Simulation summary

optB88-vdW//rev-vdW-DF2 predicts that the dissociation of adsorbed N2H4 into 2 adsorbed NH2 on Mo(321) at a Cp precoverage of 2.4 nm⁻² (1.67 nm² cell) (remark: the same calculation in rev-vdW-DF2 missed its lab check on clean surfaces' barriers; the layer rearranges into a lower form than its reference; the layer has a lower arrangement that the search missed) has a reverse activation barrier from the separately adsorbed products of 3.52 eV.
optB88-vdW//rev-vdW-DF2 predicts that O2* → 2 O* on Ru(10-15) with 1.2 nm⁻² of preadsorbed 2,3-dimethylbutadiene (1.69 nm² cell, dmbd: 2,3-dimethylbutadiene) (remark: the same calculation in rev-vdW-DF2 missed its lab check on clean surfaces' barriers) has a reverse activation barrier from the separately adsorbed products of 3.66 eV.
r2SCAN+rVV10//rev-vdW-DF2 gives H2O* → OH* + H* on O-precovered, Si-terminated tetragonal WSi2(112) (14.5 O/nm²) (in-plane cell area 1.24 nm²) (remark: the same calculation in rev-vdW-DF2 missed its lab check on clean surfaces' barriers; the surface itself rearranges; the layer rearranges into a lower form than its reference; the layer rearranges into a higher form than its reference, and a lower one may exist; the layer has a lower arrangement that the search missed; may include a further rebuilding of the surface; only an estimate, as no saddle converged) a reverse activation barrier from the separately adsorbed products of 2.46 eV.
r2SCAN+rVV10//rev-vdW-DF2 gives SiH3CH3* → CH3* + SiH3* on the Co/Si-terminated CoSi(100) surface with 0.6 iPr-dad nm⁻² preadsorbed (1.56 nm² cell, iPr-dad: 1,4-diisopropyl-1,4-diazabutadiene) (remark: the same calculation in rev-vdW-DF2 missed its lab check on clean surfaces' barriers; the energy of spin polarization is rev-vdW-DF2's; the barrier may be too high, as the path starts above the reactants' lowest state; the slab's lower magnetic state isn't used) a reverse activation barrier from the separately adsorbed products of 1.78 eV.
r2SCAN+rVV10//rev-vdW-DF2 predicts that bond scission in CH2* yielding CH* + H* on Si-terminated TaSi2(10-12) after adsorption of an additional 15.7 Si atoms nm⁻² (in-plane cell area 1.53 nm²) (remark: the same calculation in rev-vdW-DF2 missed its lab check on clean surfaces' barriers; the surface itself rearranges; the layer rearranges into a higher form than its reference, and a lower one may exist; an adsorbed state may be short-lived; the layer has a lower arrangement that the search missed; the barrier may be too high, as the path starts above the reactants' lowest state; the layer is metastable; only an estimate, as no saddle converged) has a reverse activation barrier from the separately adsorbed products of 1.63 eV.
RPBE//rev-vdW-DF2 gives the reaction Si3H8* → SiH3SiH2* + SiH3* on Si-terminated CoSi2(111) precovered with 3.6 CO per nm² (1.12 nm² cell) (remark: an adsorbed state may be short-lived) a reverse activation barrier from the separately adsorbed products of 1.76 eV.
r2SCAN+rVV10//rev-vdW-DF2 predicts that RuCl2(ads) → RuCl(ads) + Cl(ads) over Si-precovered (14.4 per nm²) Ru/Si-terminated RuSi(110) of the CsCl type (in-plane cell area 0.97 nm²) (remark: the same calculation in rev-vdW-DF2 missed its lab check on clean surfaces' barriers; an adsorbed state may be short-lived; the surface itself rearranges; the saddle has no imaginary mode on a rigid slab; a lower path, on which other bonds change too, may exist) has a reverse activation barrier from the separately adsorbed products of 1.29 eV.
RPBE//rev-vdW-DF2 gives SiH3CH3(a) → SiH2CH3(a) + H(a) on Si-terminated Mo3Si(110) predosed to a coverage of 7.4 Br atoms/nm² (in-plane cell area 1.35 nm²) (remark: the layer rearranges into a higher form than its reference, and a lower one may exist) a reverse activation barrier from the separately adsorbed products of 0.79 eV and a transition-state energy referenced to the vapor-phase reactant of 1.94 eV.
rev-vdW-DF2 predicts that HCHO* dissociation to CH2* + O* on Cl/Ir(111) with 7.8 Cl atoms/nm² (in-plane cell area 1.03 nm²) (remark: this method missed its lab check on clean surfaces' barriers; the layer rearranges into a higher form than its reference, and a lower one may exist; the barrier may be too high, as the path starts above the reactants' lowest state; the search may have missed a lower arrangement of the layer; a lower path, on which other bonds change too, may exist) has a reverse activation barrier from the separately adsorbed products of 1.36 eV.
r2SCAN+rVV10//rev-vdW-DF2 predicts that the reaction Si3H8* → SiH3SiH2* + SiH3* on Ni-terminated δ-Ni2Si(100) (axes b < a < c) precovered with 2.9 PF3 per nm² (in-plane cell area 1.05 nm²) (remark: the same calculation in rev-vdW-DF2 missed its lab check on clean surfaces' barriers; the layer rearranges into a higher form than its reference, and a lower one may exist; the barrier may be too low, as DFT didn't follow the whole path) has a reverse activation barrier from the separately adsorbed products of 1.75 eV and a transition-state energy referenced to the vapor-phase reactant of -3.03 eV.
rev-vdW-DF2 gives Si3H8* → SiH3SiHSiH3* + H* on Ni/Si-terminated NiSi(111) with 1.3 iPr-amd per nm² (1.54 nm² cell, iPr-amd: N,N'-diisopropylacetamidinate) (remark: this method missed its lab check on clean surfaces' barriers; an adsorbed state may be short-lived; a lower path, on which other bonds change too, may exist) a reverse activation barrier from the separately adsorbed products of 1.61 eV.
r2SCAN+rVV10//rev-vdW-DF2 predicts that dissociation of adsorbed C2H2 into 2 CH* on Al/Co-terminated CoAl(110) precovered with 4.4 CO nm⁻² (in-plane cell area 0.91 nm²) (remark: the same calculation in rev-vdW-DF2 missed its lab check on clean surfaces' barriers; the slab's lower magnetic state isn't used) has a reverse activation barrier from the separately adsorbed products of 1.17 eV and a ΔE_TS relative to the clean surface (gas-phase reference for both) of 0.18 eV.